[HSE06] SrRu₂GeAs (I4mm), (100) slab, 4.2 Å slab (remark: doubtful: it includes the strain energy of another functional's geometry): γ_surf = 1.65 J/m2
[PBEsol] Mg₈Ga (I4/mmm): DOS within ~0.2 eV of EF = 0.393 states/eV per atom, GH = 18.67 GPa, Young's modulus (Voigt–Reuss–Hill average) = 48.40 GPa, c11 = 70.27 GPa, c12 = 17.68 GPa, c13 = 31.35 GPa